DFT results

We ran revPBE+D3 on rutile MgF2 and found that its highest phonon frequency as q → 0 including the nonanalytic term is 599 cm-1. We ran BEEF-vdW on Si (remark: the same as without the splitting, since it has no polar mode) and found that its highest phonon frequency as q → 0 including the nonanalytic term is 510 cm-1. In the lab, Si (Fd-3m) shows a zone-centre LO phonon of 520.7 cm⁻¹ (diamond, 298 K, unstrained, Raman). We ran PBE+D3 on rock-salt RbI [Fm-3m] and found that its highest phonon frequency as q → 0 including the nonanalytic term is 103 cm-1 and its LO phonon frequency at Γ is 103 cm-1. Experimentally, RbI (Fm-3m) has a zone-centre LO phonon of 103 cm⁻¹ (infrared reflectivity oscillator fit). We ran revPBE+D3 on brucite Mg(OH)2 and found that its highest phonon frequency as q → 0 including the nonanalytic term is 3767 cm-1.